Simulation summary

silanol-terminated SiO2(101) in the α-cristobalite structure, α_OH = 4.9 OH/nm² (single silanols only), reaction O-WF5* + AlMe3 → O-WMeF4* + AlMe2F (ligand swap with a co-reactant; following O-H* + WF6 → O-WF5* + HF; the grafted W is bonded to one O of the surface), slab model with a 1.63 nm² lateral cell | transition-state theory on HSE06-D3(BJ)//r2SCAN+rVV10 (remark: not checked against measurements; a higher saddle may lie on the way; a lower path may exist) | log10(k/s⁻¹) from the adsorbed state at 400 °C: 4.2
otherwise Cl-covered Ge(001)-2×1, reaction CH3* + H* → CH4(g) (recombinative desorption) at the two atoms of one dimer (Ge-CH3 and Ge-H), 2.56 nm² cell | transition-state theory on RPBE//r2SCAN+rVV10 (remark: r2SCAN+rVV10 missed its lab check on barriers) | log10(k/s⁻¹) from the start of the reaction path at 300 °C: -4.4 | log10(k/s⁻¹) from the start of the reaction path at 400 °C: -1.7 | log10(k/s⁻¹) from the start of the reaction path at 500 °C: 0.3
NH2/NH-terminated β-Si3N4(0001) (6.0 NH2/nm², 6.0 NH/nm²), etch step (*N)2(*NH)SiF + HF(g) → (*N)2SiF2···*NH2 (HF adding across the Si-N back bond (to *NH); biaxially strained by +2%), simulation box with 1.56 nm² in-plane area | transition-state theory on r2SCAN+rVV10 (remark: this method missed its lab check on barriers; a higher saddle may lie on the way) | log10(k/s⁻¹) for barrier crossing from the adsorbed state at 25 °C: -10.3 | log10(k/s⁻¹) for barrier crossing from the adsorbed state at 250 °C: -0.6 | log10(k/s⁻¹) for barrier crossing from the adsorbed state at 600 °C: 4.6
silicon (100)-(2×1) surface whose dimers each carry one NH2 and one H, with NH2 always on the same side of the row, etch step (*Si)2(*SiH)Si(NH2) + HBr(g) → (*Si)2(*SiH)SiBr + NH3(g) (HBr replacing NH2), simulation box with 1.18 nm² in-plane area | transition-state theory on r2SCAN+rVV10 (remark: this method missed its lab check on barriers; a higher saddle may lie on the way; a lower path may exist; the saddle covers only a later part of the step) | log10(k/s⁻¹) for barrier crossing from the adsorbed state at 25 °C: 4.5 | log10(k/s⁻¹) for barrier crossing from the adsorbed state at 250 °C: 8.4 | log10(k/s⁻¹) for barrier crossing from the adsorbed state at 600 °C: 10.6
bare amorphous Al2O3, ligand transfer O* + NbCl5 → O-NbCl4* + Cl*, which hands Cl to a top Al atom (originally bonded to 3 O), 1.11 nm² cell | transition-state theory on HSE06-D3(BJ)//r2SCAN+rVV10 (remark: not checked against measurements; a higher saddle may lie on the way; a ligand has nearly transferred in the adsorbed state; one patch of a glass that a learned potential made) | log10(k/s⁻¹) from the adsorbed state at 150 °C: 2.7 | log10(k/s⁻¹) from the adsorbed state at 250 °C: 4.5 | log10(k/s⁻¹) from the adsorbed state at 350 °C: 5.7
slab of Si0.5Ge0.5(100) with OH and H bonded to the Si and Ge atoms of each dimer, respectively, on alternating sides of the row, etch step (*Ge)(*GeH)(*Si)Si(OH) + HF(g) + H2O(g) → (*GeH)(*Si)SiF(OH) + *GeH + H2O(g) (HF breaking the Si-Ge back bond, with H2O as the proton's relay), initial d(Si–O) = 1.66 Å, d(Si–Si) = 2.36 Å, d(Si–Ge) = 2.39 and 2.47 Å at the reacting Si, 2.39 Å bond cleaved, 1.22 nm² supercell | transition-state theory on HSE06-D3(BJ)//r2SCAN+rVV10 (remark: r2SCAN+rVV10 missed its lab check on barriers; one random arrangement of the alloy) | log10(k/s⁻¹) for barrier crossing from the adsorbed state at 600 °C: 0.8